Simulation summary

compound  space group  case  method  remark  surface energy γ [J m⁻²]  observed
In1 Pd1 Sn1  P3m1, trigonal  (11-20)-oriented surface, thickness t = 6.8 Å  PBE  -  0.57  -
Ge2 Ir1 Ni3 Si2  I4mm, tetragonal  (100)-oriented surface, thickness t = 9.3 Å  r2SCAN  doubtful: it includes the strain energy of another functional's geometry  1.08  -
Al4 Cu1 Pt1  Cmme, orthorhombic  (110)-oriented surface, thickness t = 4.5 Å  PBE  -  1.10  -
hcp copper  -  (0001)-oriented surface, thickness t = 8.2 Å  PBE  doubtful: it includes the strain energy of another functional's geometry  1.29  Cu (Fm-3m): mean surface energy 1.67 J/m² (near melting point)
Ti3NbAl2C2  P3m1  (11-20) surface, 6.1 Å film  r2SCAN  doubtful: it includes the strain energy of another functional's geometry  2.57  -
C49 titanium disilicide  Cmcm, orthorhombic  (100)-oriented surface, thickness t = 8.9 Å  PBE  -  1.96  -
C1 N1 Ti2 V2  C2/m, monoclinic  (100)-oriented surface, thickness t = 6.8 Å  r2SCAN  doubtful: it includes the strain energy of another functional's geometry  2.52  -
Au1 Pd1  R-3m, rhombohedral  (11-20)-oriented surface, thickness t = 5.7 Å  EAM (force field)  -  1.42  -
B2 ScCu  -  (110)-oriented surface, thickness t = 4.6 Å  optB86b-vdW  doubtful: it includes the strain energy of another functional's geometry  1.46  -
NaTl-type LiZn  Fd-3m, cubic  (111)-oriented surface, thickness t = 10.5 Å  PBEsol  -  1.55  -
As1 B1 In1 N1  R3m, rhombohedral  (11-20)-oriented surface, thickness t = 5.2 Å  PBE  doubtful: it includes the strain energy of another functional's geometry  0.74  -
Ge1 Hf1 Te4  Cmc21, orthorhombic  (110)-oriented surface, thickness t = 3.8 Å  r2SCAN  doubtful: it includes the strain energy of another functional's geometry  0.34  -
bcc elemental potassium  -  (001)-oriented surface, thickness t = 7.8 Å  PET-OMat-S (machine-learned potential)  -  0.08  K (bcc, Im-3m): mean surface energy 0.149 J/m²
rocksalt rubidium bromide  Fm-3m, cubic  (110)-oriented surface, thickness t = 7.3 Å  LDA  -  0.34  -
RuO2  P42/mnm  (001) surface, 4.7 Å film  PBE  -  1.95  -
cinnabar HgTe  P3121  (10-10) surface, 14.3 Å film  PET-OMAD-S (machine-learned potential)  -  0.25  -